First-principles data

Q: What does PBEsol on HSE06 geometries give for Ti on Hf's site next to a vacancy of O in monoclinic HfO2 (P21/c) (charge -1, spin 1/2, on the O site with 3 Hf at a mean 2.08 Å, about C1 symmetry, nucleus: Ti with 6 O at 2.04 to 2.41 Å, part of the defect and with the most spin) (remark: transition-metal guests' couplings missed their lab check; the orbital term is left out, and may be large)?
A: The ⁴⁷Ti anisotropic hyperfine coupling b (A∥ = a + 2b) is 12.6 MHz.

Task: estimate the DD-PBE0 on HSE06 geometries result for the Ti_Hf defect in HfZrO4 (Pc, #7) (polar orthorhombic phase, Hf and Zr in alternate (001) planes, charge -1, spin 1/2, about C1 symmetry, nucleus: Ti with 7 O at 2.03 to 2.42 Å, part of the defect and with the most spin) (remark: transition-metal guests' couplings missed their lab check; the orbital term is left out, and may be large).
Answer: ⁴⁷Ti anisotropic hyperfine coupling b (A∥ = a + 2b) 17.9 MHz

Q: What does r2SCAN on HSE06 geometries give for the Ti_Si defect in c-Si (charge -1, spin 1/2, about D2d symmetry, nucleus: Ti with 4 Si at 2.50 Å, part of the defect and with the most spin) (remark: transition-metal guests' couplings missed their lab check; sensitive to the k-mesh; the orbital term is left out, and may be large; in a test radical the isotropic part was over 25% off the all-electron value)?
A: The ⁴⁷Ti anisotropic hyperfine coupling b (A∥ = a + 2b) is 6.11 MHz.

Task: estimate the PBEsol on HSE06 geometries result for interstitial Ti in beta-Si3N4 (P63/m) (charge 0, spin 1, about Ci symmetry, nucleus: Ti with 6 N at 2.44 to 2.46 Å and 6 Si at 2.71 to 2.81 Å, part of the defect and with the most spin) (remark: transition-metal guests' couplings missed their lab check; this charge is never the stable one; the orbital term is left out, and may be large).
Answer: ⁴⁷Ti anisotropic hyperfine coupling b (A∥ = a + 2b) 4.17 MHz

Task: estimate the r2SCAN on HSE06 geometries result for the H_i defect in rutile TiO2 (P42/mnm, #136) (charge 0, spin 1/2, about C1 symmetry, nucleus: Ti with 6 O at 1.88 to 2.02 Å, 2.83 Å from the atom with the most spin) (remark: hardly checked against measurements for such a metal; the orbital term is left out, and may be large; in a test radical the isotropic part was over 25% off the all-electron value).
Answer: ⁴⁷Ti anisotropic hyperfine coupling b (A∥ = a + 2b) -2.25 MHz